| Formula | Space group | Functional | Calculated band gap [eV] |
|---|---|---|---|
| Ge2LaO8Ta | I-4 | B3LYP | 5.07 |